DFT results

[r2SCAN] (10-10) Ca3IrIn3Ge2 surface [P-62m], 19.0 Å slab: surface energy = 1.0 J/m2
[HSE06] (100) Sc4AsS3 surface [I4/mmm], 10.4 Å slab (remark: doubtful: it includes the strain energy of another functional's geometry): surface energy = 0.6 J/m2
[PBEsol] (11-20) TiSi2C3 surface [P3m1], 7.8 Å slab: surface energy = 2.4 J/m2
[LDA] (001) TiCoP surface [Pnma], 10.2 Å slab (remark: doubtful: it includes the strain energy of another functional's geometry): surface energy = 3.2 J/m2
[PET-OMat-S (machine-learned potential)] (100) VPt7 surface [I4/mmm], 7.8 Å slab: surface energy = 2.0 J/m2
[EAM (force field)] (010) Ag2Cu7Al3 surface [Imm2], 11.1 Å slab: surface energy = 1.5 J/m2
[rev-vdW-DF2] (010) CsAu2P surface [Cmcm], 21.6 Å slab (remark: doubtful: it includes the strain energy of another functional's geometry): surface energy = 0.2 J/m2
[HSE06] (10-11) Fe2Sb3 surface [R-3c], 10.4 Å slab (remark: doubtful: it includes the strain energy of another functional's geometry): surface energy = 0.3 J/m2
[r2SCAN] (100) CuIn2AsSe2 surface [I-4m2], 4.2 Å slab: surface energy = 0.4 J/m2
[r2SCAN] (100) In4SbSe3 surface [I4/mmm], 8.8 Å slab: surface energy = 0.3 J/m2
[WC] (101) CrIr surface [P4/mmm], 4.3 Å slab (remark: doubtful: it includes the strain energy of another functional's geometry): surface energy = 2.6 J/m2
[PET-OMAD-S (machine-learned potential)] (100) HfNb2Ga2 surface [P4/mbm], 10.5 Å slab: surface energy = 2.4 J/m2